1. Sr2Pt2Al3 (space group C2/m): r2SCAN density of states within about 0.4 eV of the Fermi energy 0.397 states/eV per atom, G_VRH 40.69 GPa, E_Hill 103.4 GPa, Poisson's ratio (Hill) 0.271, vL (polycrystal) 4.333 km s⁻¹, shear sound speed (polycrystalline) 2.429 km s⁻¹
2. TaNbS5 (space group C2): HSE06 (remark: doubtful: it includes the strain energy of another functional's geometry) mixing enthalpy with respect to C2/c Ta2S5 and C2/c Nb2S5 1.314 meV per atom